We ran r2SCAN, initial state alone on Sr16Hf15TeO48 (space group P1) (element: O) and found that its site-averaged O 1s BE (initial-state approximation) is 527.74 eV and its maximum O 1s BE difference between sites (initial-state estimate) is 0.67 eV.